Computed values

Formula & Symmetry & Case & Functional & Remark & Result & experiment \\
\hline
FeBiO₄ & I4₁md, tetragonal & neutral O-site vacancy (2-fold site), 36-atom cell & HSEsol & doubtful: the cells may be in different spin or electronic states, so their differences needn't come from the stated change & net spin moment of the cell 20.07 μB; largest spin moment on one atom 3.899 μB & - \\
BeHg₂Te₃ & Cmc2₁, orthorhombic & (100)-oriented surface, 13.1 Å film & GAM & - & ionization potential 4.85 eV & - \\
Si₄C₃Ge & Pmn2₁, orthorhombic & neutral Ge-site vacancy, 32-atom cell, from the pure elements & r²SCAN & - & formation energy 0.45 eV & - \\
La₃Bi₇ & - & thin film exposing the (010) face, about 13 Å thick & rev-vdW-DF2 & - & density of states within about 0.2 eV of the Fermi level 0.525 states/eV per atom & - \\
Hf₂Zr₂V₃Fe₃W₂ & R3m, rhombohedral & - & GGA-PBEsol & - & density of states within about 0.4 eV of the Fermi level 1.175 states/eV per atom; spin polarisation near the Fermi level -6.76 %; largest spin moment on one atom 0.946 μB; energy of mixing from Zr4V3Fe3W2 and Hf4V3Fe3W2 in the R-3m structure 0.406 meV/atom & - \\
dimolybdenum carbide (Mo₂C) & P3̄1m, trigonal & substitutional P impurity at the C site (site 2 of 2), 1 in 9 & HSEsol & - & density of states within about 0.4 eV of the Fermi level 0.501 states/eV per atom & - \\
RuCo₂Ni₃Al₆ & I4mm, tetragonal & neutral Al-site vacancy (site 3 of 3), 24-atom cell, from the pure elements & r²SCAN & - & formation energy 3.39 eV & - \\
ZnInSn & F4̄3m, cubic & (110)-oriented surface, 13.9 Å film & r²SCAN & - & surface energy 0.46 J/m2 & - \\
BaMnS2O8 & R-3 & neutral Mn interstitial, 36-atom cell, from the pure elements & GGA-PBEsol & doubtful: two programs disagree under PBEsol & formation energy 3.73 eV & - \\
Ta₃VW₂ & P4/mmm, tetragonal & - & GGA-PBEsol & - & density of states within about 0.2 eV of the Fermi level 1.016 states/eV per atom; shear modulus (Hill average) 67.78 GPa; Young's modulus (Hill average) 185.7 GPa; elastic constant C11 352.4 GPa; elastic constant C12 174.8 GPa; elastic constant C13 186.3 GPa & - \\
TaW₃Mo₃N₇ & Cm, monoclinic & - & HSE & - & density of states within about 0.4 eV of the Fermi level 0.386 states/eV per atom & - \\
InGaSb2 & Pmn21 & (110) surface, 8.7 Å film & PET-MAD-S 1.6 (machine-learned potential) & - & surface energy 0.65 J/m2 & - \\
PrCo₂Si₂ & I4/mmm, tetragonal & (100)-oriented surface, 3.9 Å film & MS-PBEl & doubtful: it includes the strain energy of another functional's geometry & surface energy 1.94 J/m2 & - \\
Y₄Bi₃ & I4̄3d, cubic & neutral interstitial Y, 28-atom cell, Y-rich & GGA-PBEsol & - & formation energy 2.97 eV & - \\
Sc₄FeCo₃ & - & thin film exposing the (100) face, about 9 Å thick ({110} on the underlying cubic axes), with Ru for the outermost Co & GGA-PBEsol & - & theoretical band gap 0.00 eV & - \\
TlCdSb & Pnma, orthorhombic & (010)-oriented surface, 9.9 Å film & r²SCAN & - & surface energy 0.34 J/m2 & - \\
double perovskite Ba₂CdTeO₆ & - & (110)-oriented surface, 11.8 Å film & GGA-PBEsol & - & electron affinity 4.92 eV & - \\
Zr₂Ni₂GaSb & I4̄2d, tetragonal & (110)-oriented surface, 4.2 Å film & GGA-PBEsol & - & electron affinity 3.86 eV & - \\
BaZnCl₄ & Pbcn, orthorhombic & neutral interstitial Cl, 24-atom cell & r²SCAN & - & largest shift of a host atom 2.075 Å & - \\
Sr₂HfPtO₆ & C2/m, monoclinic & neutral Sr-site vacancy, 30-atom cell, from the pure elements & MS0 & doubtful: it includes the strain energy of another functional's geometry & formation energy 7.75 eV & - \\
Ti₄C₃Ge MAX phase & - & substitutional Hf impurity at the Ti site (6-fold site), 12.5% Hf & r²SCAN & - & lattice constant a 3.121 Å; lattice constant c 22.89 Å; mean distance from the doped site to its 6 nearest neighbours 2.284 Å; change in volume per atom 2.829 % & - \\
Hf₂Zr₂TaS₁₀ & P3̄m1, trigonal & - & LDA & - & density of states within about 0.4 eV of the Fermi level 0.204 states/eV per atom & - \\
Pd₂Ag₅ & C2/c, monoclinic & (001)-oriented surface, 11.0 Å film & GGA-PBEsol & - & theoretical band gap 0.00 eV & - \\
ScPd₅As & P4/mmm, tetragonal & substitutional Ga impurity at the As site, 1 in 4 & HSE & - & density of states within about 0.4 eV of the Fermi level 0.157 states/eV per atom & - \\
Pd₂Ni & I4/mmm, tetragonal & (001)-oriented surface, 10.9 Å film & MACE-MPA-0 (machine-learned potential) & - & surface energy 1.50 J/m2 & - \\
Sc2NbZn & P4/mmm & (110) surface, 8.7 Å film & r²SCAN+SOC & - & work function 3.83 eV & - \\
LaTeO₄F & C2/m, monoclinic & neutral O-site vacancy (site 3 of 3), 28-atom cell, from the pure elements & GGA-PBEsol & - & formation energy 1.03 eV & - \\
stannite CZTSe & - & substitutional Si impurity at the Cu site, 25% Si & HSE & - & theoretical widest gap near the Fermi level 0.864 eV; theoretical gap between filled and empty levels 0.000 eV & undoped Cu2ZnSnSe4 (kesterite): band gap 1.0 eV (direct) \\
Co₂PtNi₂Al₅ & P4/mmm, tetragonal & - & GGA-PBEsol & - & lowest optical phonon at the zone centre (negative if imaginary) 64.95 cm⁻¹ & - \\
NbSe₂ICl & P1̄, triclinic & neutral I-on-Cl antisite, 30-atom cell & HSE06+D3(BJ) & - & theoretical widest gap near the Fermi level 1.760 eV; theoretical gap between filled and empty levels 1.760 eV & - \\
Ti₂PBi & P6₃/mmc, hexagonal & (112̄0)-oriented surface, 3.6 Å film & r²SCAN & - & surface energy 0.98 J/m2 & - \\
La2Si2O7 & C2/m & - & GGA-PBEsol & - & formation energy -3.23 eV/atom & - \\